First-principles data

bixbyite In2O3 (space group Ia-3), Mg on In's site next to N on O's site, charge +2, spin 1, on the In site with 6 O at a mean 2.19 Å, about C1 symmetry, nucleus: O with 1 N at 1.26 Å and 1 Mg at 2.16 Å, 1.26 Å from the atom with the most spin | r2SCAN on HSE06 geometries | ¹⁷O quadrupole coupling constant -7.61 MHz | atomic spin population (Voronoi partitioning) 0.558 electrons
(2×1) Ge(100) with one hydrogen atom chemisorbed on each atom of the surface dimers, etch step (*Ge)2(*GeH)Ge• + CF3I(g) → (*Ge)2(*GeH)GeI + CF3(g) (the dangling bond taking I from CF3I), 1.28 nm² cell | rev-vdW-DF2//r2SCAN+rVV10 (remark: not checked against measurements) | adsorption energy of the pre-reaction complex (negative if exothermic) -0.49 eV | net energy change from isolated reactants to isolated products -0.24 eV | adsorbed product complex energy with respect to the isolated reactants -0.40 eV | desorption energy of the gas-phase product 0.16 eV
bare GaN(10-10), ordered monolayer of the carboxylic acid C19H38O2 (R-COOH → RCOO* + H*, R = octadecyl, H* on a surface anion), 4.06 molecules per nm², 2 per cell | rev-vdW-DF2 (remark: this kind of calculation missed its lab check) | monolayer thickness (top atom of the uncoated surface to top atom of the molecules, excluding H) 19.2 Å
the gas-phase abstraction Mo((CH3)3CN)2Cl2 + CH3 → Mo((CH3)3CN)2Cl + CH3Cl | transition-state theory with Eckart tunneling on ωB97M-V//ωB97X-D3(BJ) (remark: not checked against measurements) | base-10 logarithm of the limiting high-pressure rate constant k∞ in cm³ molecule⁻¹ s⁻¹ at 100 °C -25.2 | base-10 logarithm of the limiting high-pressure rate constant k∞ in cm³ molecule⁻¹ s⁻¹ at 200 °C -22.6 | base-10 logarithm of the limiting high-pressure rate constant k∞ in cm³ molecule⁻¹ s⁻¹ at 300 °C -20.9 | base-10 logarithm of the limiting high-pressure rate constant k∞ in cm³ molecule⁻¹ s⁻¹ at 400 °C -19.7
HN(CH3)2–ScSi(010) adsorption system (scandium/silicon surface termination, Miller indices in the c < a < b setting) | RPBE//rev-vdW-DF2 (remark: the same calculation in rev-vdW-DF2 missed its lab check) | adsorbate binding energy (negative = attractive) -0.52 eV | formation energy taking CH4(g), NH3(g) and H2(g) as reference states 1.67 eV
bare (110)-oriented W, band of the antisymmetric Mo-Cl stretch of Cl bonded to Mo and W (one mode per cell) at the reacting site after the step MoCl5 → MoCl4* + Cl*, 1.1 nm² cell | GGA-PBEsol (remark: not checked against measurements; the product may have lower forms) | infrared intensity per cell for polarization perpendicular to the surface 0.0 km/mol
the aqueous oxidation of the Si-Si bond of Si(SiH3)(OH)2-SiH3 (a cluster model of silicon) by Br2, 3 further explicit waters, etchant at 1 mol/L, one-step oxidation | PBE0-D3(BJ)/SMD//B3LYP-D4 (remark: this method missed its lab check) | free energy of the pre-reaction complex with respect to the isolated reactants at 25 °C 17.9 kJ mol⁻¹ | Gibbs free energy of activation from the separated reactants, 2 × Si–Br formed, Si–Si and Br–Br broken, T = 25 °C 44.6 kJ mol⁻¹ | Gibbs free energy of the product complex relative to the separated reactants at 25 °C -321.4 kJ mol⁻¹
cubic Y2O3 (space group Ia-3), complex formed by Y-site Al and an O self-interstitial, charge 0, on the Y site with 6 O at 2.25 to 2.33 Å | r²SCAN (remark: such values missed their lab check) | initial-state O 1s core-level shift (CLS, binding-energy scale) from pristine bulk for one atom in the shell 2.7 Å from the defect center, higher in value of the shell's 2 site classes 0.14 eV | initial-state O 1s core-level binding energy shift relative to the pristine crystal for an atom 3.6 Å from the defect center 0.00 eV | mean initial-state O 1s binding energy shift of 2 atoms at 3.9 Å from the defect centre, relative to the pristine crystal -0.07 eV | initial-state O 1s core-level binding energy shift relative to the pristine crystal for an atom 5.1 Å from the defect center -0.17 eV | initial-state O 1s core-level binding energy shift relative to the pristine crystal for an atom 5.5 Å from the defect center 0.14 eV